Calculations on the gas-phase dissociative electron attachment e⁻ + Bi(OMe)2 → Bi(OMe)⁻ + OCH3 with PBE0-D3(BJ)//ωB97X-D3(BJ) (remark: not checked against measurements) yield a thermochemical onset at 0 K of 0.80 eV. With LAK on r2SCAN geometries, we obtain for an O atom (bonded to 3 In and 1 Zn; 3.35 Å from the defect) at an O vacancy (charge 0; the missing O was bonded to 2 In and 2 Ga; nearest metals Ga at 1.5 Å, Ga at 1.7 Å, In at 2.3 Å, In at 2.4 Å and Ga at 3.4 Å) in a-InGaZnO (In:Ga:Zn = 4:1:1) (remark: such values missed their lab check; a learned potential made the glass; the structure isn't a minimum in HSE06) a C_Q (e²qQ/h) of ¹⁷O of -2.22 MHz.